wurtzite AlN (space group P6$_3$mc, no. 186), nitrogen-site oxygen adjacent to aluminum-site titanium, charge +1, spin 1/2, about Cs symmetry, nucleus: Al with 3 N at 1.85 to 1.88 Å and 1 O at 1.93 Å, 3.08 Å from the atom with the most spin
functional: PBEsol on HSE06 geometries
remark: the isotropic part lacks core polarization
²⁷Al isotropic hyperfine coupling constant: 5.55 MHz
²⁷Al dipolar hyperfine coupling b (A$_∥$ = a$_{iso}$ + 2b): 0.55 MHz

corundum (Al$_2$O$_3$), aluminum-site yttrium adjacent to a vacant aluminum site, charge 0, spin 1/2, about C1 symmetry, nucleus: Al with 6 O at 1.86 to 1.97 Å, part of the defect, 3.64 Å from the atom with the most spin
functional: PBEsol on HSE06 geometries
remark: a lower, rearranged state exists; the isotropic part lacks core polarization
²⁷Al isotropic hyperfine coupling constant: -1.09 MHz
²⁷Al dipolar hyperfine coupling b (A$_∥$ = a$_{iso}$ + 2b): 0.28 MHz